Q: What does r2SCAN meta-GGA give for Sc2Nb5C5 (P-1)?
A: The energy of formation is -0.7 eV/atom.

Q: What does r2SCAN meta-GGA give for Ir2MgGe (Fm-3m, no. 225)?
A: The net moment is 0.0 μB/atom.